orthorhombic AuS3SnY (#63), +1.5% equibiaxial strain in (001) | HSE06 | theoretical Eg^dir: 1.593 eV
AgAlTiS4 (C2) | r²SCAN (remark: doubtful) | reciprocal of the direction-averaged inverse hole effective mass: 1.309 mₑ
orthorhombic ClH (#62), under an applied pressure of 6 GPa | HSE06+D3 (remark: doubtful: two programs disagree under rev-vdW-DF2) | average nearest-neighbor distance ⟨dNN⟩: 1.305 Å | minimum first-shell coordination distance d_min of Cl: 1.305 Å | maximum first-shell Cl–neighbour separation r_max: 1.305 Å
cubic Ni11Si5 (#221) | HSE06 | heat of formation: -0.4 eV per atom